Task: estimate the r²SCAN result for SnAuCdLi [#216].
Answer: density of states within about 0.2 eV of the Fermi energy 0.227 states/eV per atom

Q: What does PBE+D3(BJ) give for ZrSSe [#187] (on the lattice of WSSe)?
A: The density of states within about 0.2 eV of the Fermi energy is 0.569 states/eV per atom.

Q: What does GGA-PBEsol give for Zr4TiN5 [R-3m] (+0.5% biaxial strain in the (0001) plane)?
A: The density of states within about 0.2 eV of the Fermi energy is 0.348 states/eV per atom, the elastic strain energy is 0.794 meV/atom and the mean in-plane stress (negative in compression) is 2.386 GPa.

Task: estimate the AM05 result for AlCuAgPt [#47].
Answer: density of states within about 0.2 eV of the Fermi energy 0.373 states/eV per atom and mean Fermi velocity ⟨v_F⟩ 7.037 10⁵ m/s

Q: What does AM05 give for h-Al2Ti (on the lattice of MoAl2)?
A: The density of states within about 0.2 eV of the Fermi energy is 0.525 states/eV per atom.

Task: estimate the r²SCAN result for RbLi2CuS2 [P-6m2] (remark: doubtful).
Answer: density of states within about 0.2 eV of the Fermi energy 0.016 states/eV per atom

Task: estimate the DFT-LDA result for TaVSe5 [I4mm].
Answer: density of states within about 0.2 eV of the Fermi energy 0.667 states/eV per atom

Task: estimate the vdW-DF2 result for Al4MoNb [#22].
Answer: density of states within about 0.2 eV of the Fermi energy 0.828 states/eV per atom